{"compound": "MoIr (10-10) surface", "space_group": "#166", "system": "film thickness 5.5 Å", "method": "revPBE", "work function [eV]": 4.02}